Computed values

With r2SCAN+rVV10, we obtain for BH3 on trimethylsilylated α-cristobalite SiO2(101) (2.4 OSiMe3 and 2.4 OH per nm²) (not dissociated, surface concentration 0.61E14 cm-2) (remark: not checked against measurements; distant slab atoms move, so it may depend on the cell's size; one of several forms of this termination; counts from the monomer, though the vapour can be largely dimers; at best metastable, as a reacted form is lower in r2SCAN+rVV10) an E_slab+ads − E_slab − E_ads,free of -0.82 eV.
Calculations on CO2/α-Al2O3(0001) (clean surface) (not dissociated, surface concentration 0.73E14 cm-2) with rev-vdW-DF2//r2SCAN+rVV10 yield an E_slab+ads − E_slab − E_ads,free of -1.38 eV.
With ωB97M-V//r2SCAN+rVV10, we obtain for adsorbed SiCl4 on Si(111):CH3 with every surface Si site bearing one CH3 (not dissociated, surface concentration 0.87E14 cm-2) (remark: not checked against measurements) an E_slab+ads − E_slab − E_ads,free of -0.37 eV.
Calculations on NH3 adsorbed on Mo(110) precovered with 1.7 PhEt per nm² (1.75 nm² cell, PhEt: ethylbenzene) with r2SCAN+rVV10//rev-vdW-DF2 (remark: the same calculation in rev-vdW-DF2 missed its lab check on clean surfaces; the search may have missed a lower arrangement of the layer) yield a chemisorption or physisorption energy (negative if bound) of -0.92 eV.